First-principles data

Ge7S2Se2Te3 in C2/m by DFT (PBEsol) => lowest optical phonon frequency at Γ (imaginary shown as negative) -100.3 1/cm
tetragonal In3Ru in P42/mnm, under +2.4% shear between [001] and [110] by PET-MAD-S 1.6 (machine-learned potential) => lowest optical phonon frequency at Γ (imaginary shown as negative) 57.94 1/cm
Rh2Cu3 in I4/mmm by PET-OMat-S (machine-learned potential) => lowest optical phonon frequency at Γ (imaginary shown as negative) 92.58 1/cm
tetragonal IrMo2Si3 in P4/mmm by hybrid DFT (HSE06) => lowest optical phonon frequency at Γ (imaginary shown as negative) 36.15 1/cm
cubic Cu4PdCa in F-43m, keeping the CaPdAg4 lattice by DFT (PBEsol) => lowest optical phonon frequency at Γ (imaginary shown as negative) -53.48 1/cm
Ruddlesden-Popper Cd2Rb3Cl7 by DFT (r2SCAN) => lowest optical phonon frequency at Γ (imaginary shown as negative) 29.28 1/cm
trigonal TiHf2S4Se2 in P3m1, keeping the Hf2SnS4Se2 lattice by rVV10 (remark: doubtful: the k-mesh, or the interpolation on it, may be too coarse) => lowest optical phonon frequency at Γ (imaginary shown as negative) -80.27 1/cm
chalcopyrite CdSiAs2 in I-42d, under biaxial strain of +2% in the (100) plane, other dimensions fixed by DFT (PBEsol) => lowest optical phonon frequency at Γ (imaginary shown as negative) 48.95 1/cm
HfNbSi2C4 in P3m1, -1.5% biaxial strain in the (0001) plane by hybrid DFT (HSE06) => lowest optical phonon frequency at Γ (imaginary shown as negative) 42.14 1/cm
tetragonal RhIr2V in P4/mmm, +2% biaxial strain parallel to (110) by optB88-vdW => lowest optical phonon frequency at Γ (imaginary shown as negative) 55.08 1/cm
AuCu2Ag in Pmmm by PET-MAD-S 1.6 (machine-learned potential) => lowest optical phonon frequency at Γ (imaginary shown as negative) 80.23 1/cm
tetragonal Cu2Pt2La in P4/mmm by DFT (PBEsol) => lowest optical phonon frequency at Γ (imaginary shown as negative) 47.90 1/cm
tetragonal SrGeSSe in P4/mmm by DFT (PBEsol) => lowest optical phonon frequency at Γ (imaginary shown as negative) -180.9 1/cm
cubic ZnCo4Sc in F-43m by PET-OMat-S (machine-learned potential) => lowest optical phonon frequency at Γ (imaginary shown as negative) 123.9 1/cm
cubic Pb5Sn3Rh4 in P-43m, uniaxial ε_[110] = +2.4%, ε_⊥ = 0 by SevenNet-l3i5 (machine-learned potential) => lowest optical phonon frequency at Γ (imaginary shown as negative) 27.03 1/cm
Mo2SSe3 in P-3m1 by r²SCAN+rVV10 => lowest optical phonon frequency at Γ (imaginary shown as negative) -249.6 1/cm
BSi2As in I-42d, -0.5% biaxial strain in the (100) plane by DFT (r2SCAN) => lowest optical phonon frequency at Γ (imaginary shown as negative) 157.9 1/cm
GaAlN2 in R-3m, at 6 GPa by DFT (PBEsol) => lowest optical phonon frequency at Γ (imaginary shown as negative) 141.7 1/cm, direction-averaged lattice contribution to the thermal conductivity at 300 K 15.52 W/(m·K), lattice thermal conductivity κ_⊥ (normal to c) at 300 K 17.77 W/(m·K), κ_L,c(300 K) 11.01 W/(m·K), mean κ_lat of the monoisotopic crystal at T = 300 K 15.63 W/(m·K)
hexagonal Sr2Li2PAs in P-6m2 by DFT (LDA) => lowest optical phonon frequency at Γ (imaginary shown as negative) 95.47 1/cm
orthorhombic V3TiC4 in Pmm2 by PET-OMat-S (machine-learned potential) => lowest optical phonon frequency at Γ (imaginary shown as negative) 137.4 1/cm
La2FeSn in R3m by DFT (PBEsol) (remark: not the ground state) => lowest optical phonon frequency at Γ (imaginary shown as negative) 99.21 1/cm
rhombohedral Al4P3As in R3m, at 4 GPa by DFT (r2SCAN) => lowest optical phonon frequency at Γ (imaginary shown as negative) 72.01 1/cm, direction-averaged lattice contribution to the thermal conductivity at 300 K 58.98 W/(m·K), lattice thermal conductivity κ_⊥ (normal to c) at 300 K 69.92 W/(m·K), mean κ_lat of the monoisotopic crystal at T = 300 K 58.98 W/(m·K)
tetragonal TlNa2PS4 in I-42m by PET-OMat-S (machine-learned potential) => lowest optical phonon frequency at Γ (imaginary shown as negative) 32.58 1/cm
cubic GaOsNbBe in F-43m by DFT (PBEsol) => lowest optical phonon frequency at Γ (imaginary shown as negative) 165.8 1/cm